Calculated properties

With PBEsol, we obtain for orthorhombic NbCoP(100) (space group Pnma) (12.1 Å thick layer) an E_surf of 3.03 J/m2.
With PBEsol, we obtain for tetragonal Mg2SnSiAs4(100) (space group I-4) (12.0 Å thick layer) an E_surf of 0.75 J/m2.
Calculations on tetragonal WAl(110) (space group P4/nmm) (11.5 Å thick layer) with rev-vdW-DF2 (remark: doubtful: it includes the strain energy of another functional's geometry) yield an E_surf of 2.19 J/m2.
With HSE06, we obtain for tetragonal Ta8Ir(110) (space group I4/mmm) (13.7 Å thick layer) (remark: doubtful: it includes the strain energy of another functional's geometry) an E_surf of 2.91 J/m2.
With PBEsol, we obtain for orthorhombic K2CuNbSe4(010) (space group Fddd) (16.7 Å thick layer) an E_surf of 0.23 J/m2.
With HSE12, we obtain for the (100) surface of Ta5Mo (space group C2/m) (9.8 Å film) (remark: doubtful: it includes the strain energy of another functional's geometry) an E_surf of 2.69 J/m2.
Calculations on the (11-20) surface of TiNb2Ru3 (space group P-3m1) (8.8 Å film) with r2SCAN+SOC (remark: doubtful: it includes the strain energy of another functional's geometry) yield an E_surf of 2.08 J/m2.
With HSEsol, we obtain for the (010) surface of Ca2ZrO4 (space group Pbam) (4.9 Å film) (remark: doubtful: it includes the strain energy of another functional's geometry) an E_surf of 1.29 J/m2.
With HISS, we obtain for tetragonal NaMg2AlS4(100) (space group I-42m) (6.0 Å thick layer) (remark: doubtful: it includes the strain energy of another functional's geometry) an E_surf of 0.76 J/m2.
Calculations on the (100) surface of HfZrSn2S8 (space group I-4m2) (12.5 Å film) with PET-MAD-S 1.6 (machine-learned potential) yield an E_surf of 0.30 J/m2.
With r2SCAN, we obtain for monoclinic GdP5(001) (space group P2_1/m) (5.2 Å thick layer) (remark: doubtful: the cells may differ in a second way, such as a distortion that only some of them made, so their differences needn't come from the stated change) an E_surf of 0.97 J/m2.
Calculations on cubic PtCu2Al(110) (space group F-43m) (6.3 Å thick layer) with PBEsol yield an E_surf of 1.64 J/m2.